monoclinic MgRh₂Zn₈ in #12 was studied in DFT-r2SCAN, where its unscreened plasma energy of free electrons equals 5.48 eV, its least unscreened plasma energy over polarisations equals 4.54 eV, its lowest plasmon equals 13.47 eV, its plasmonic quality −ε1/ε2 at 633 nm equals 0.39, its sunlight absorbed by an opaque piece equals 34 % and its daylight through a 10 nm film equals 27 %.
monoclinic Sc₂Cr₂C₃ in #12 was studied in DFT-r2SCAN, where its unscreened plasma energy of free electrons equals 2.06 eV, its least unscreened plasma energy over polarisations equals 1.48 eV, its lowest plasmon equals 12.06 eV, its sunlight absorbed by an opaque piece equals 49 %, its daylight through a 10 nm film equals 24 % and its width of hyperbolic range equals 0.00 eV.